According to r2SCAN+D3(BJ), a neutral Zr vacancy (site 4 of 4) in Zr4NbCN4 (space group R3m) (30-atom cell, from the pure elements) has a formation energy E_f of 5.33 eV.
According to r²SCAN, Zr5Ni2 (space group C2/c) has an a of 15.44 Å, a unit-cell edge length b of 5.779 Å, a lattice parameter c of 6.294 Å, a density of 6.818 g/cc, an avg. NN distance rNN of 2.576 Å and a conventional unit cell angle β of 95.58 deg.
At the rVV10 level, molybdenum on the indium site (site 1 of 3) in In7Te10 (space group R32) (on 1 of 14 sublattice sites) shows a M_tot per cell of 0.995 μ_B and a max. atomic spin moment ms of 0.849 μ_B.
According to r²SCAN, the (100) surface plane of lead(IV) oxide (space group C2/m) (slab thickness = 7.8 Å) has a calculated lowest direct bandgap of 1.009 eV.
According to r²SCAN, Ti substituting for Al (next to 1 N) in Al6C3N2 (space group R-3m) (1 in 24) (remark: doubtful: the moment doesn't fit the electron count, so bands are partly filled on this k-mesh) has a M_tot per cell of 1.25 μ_B and a max. atomic spin moment ms of 0.608 μ_B.
According to PET-MAD-S 1.6 (machine-learned potential), Ti3NbS8 (space group P-3m1) (remark: doubtful: it includes the strain energy of another functional's geometry) has an energy of mixing ΔE_mix (reference states: TiS2 and NbS2, both in space group P-3m1) of 0.782 meV/atom.
At the WC level, the (11-20) surface plane of ordered Cs0.5K0.5NaTe (space group P-3m1) (slab thickness = 10.7 Å) (remark: doubtful: it includes the strain energy of another functional's geometry) shows a specific surface energy of 0.32 J m⁻².
At the r²SCAN level, Ta2Nb2TiC5 (space group C2/m) shows a density of electronic states g(E) within roughly 0.4 eV on either side of the Fermi level of 0.307 states/eV per atom.
At the SCAN level, BaAg2HfSe4 (space group I222) shows a calculated band gap of 1.05 eV.
At the r2SCAN+SOC level, arsenic on the germanium site in Sc2Rh5B2Ge (space group P4/mbm) (on 1 of 4 sublattice sites) shows a density of electronic states g(E) within roughly 0.4 eV on either side of the Fermi level of 0.255 states/eV per atom.
According to DFT-LDA, a neutral sulfur-on-selenium antisite in NbSnS2Se2 (space group P-3m1) (24-atom cell, chemical potentials of the pure elements) (remark: doubtful: it includes the strain energy of another functional's geometry) has a formation energy E_f of -0.60 eV.
According to optB88-vdW, WCoGe (space group P31m) has a density of electronic states g(E) within roughly 0.4 eV on either side of the Fermi level of 1.036 states/eV per atom, a spin polarisation near the Fermi level of -12.61 % and a max. atomic spin moment ms of 0.621 μ_B.
According to r²SCAN, the (110) surface plane of ordered Hf0.8Ti0.2N (space group I4/m) (slab thickness = 5.0 Å) has a specific surface energy of 2.35 J m⁻².
According to HSE, copper on the gallium site in Ga2S2Te (space group I4_1md) (on 1 of 16 sublattice sites) has an a of 7.177 Å, a lattice parameter c of 10.30 Å, a mean distance between the dopant and its 4 nearest neighbours of 2.354 Å and a relative variation of the volume per atom of 0.608 %.
According to GGA-PBEsol, the (110) surface of Pt2NiAg (space group P4/mmm) (5.8 Å film) has a specific surface energy of 2.06 J m⁻².
At the r²SCAN level, a neutral Pm interstitial in Pm2O3 (space group P-3m1) (30-atom cell, O-rich) shows a formation energy E_f of 14.85 eV.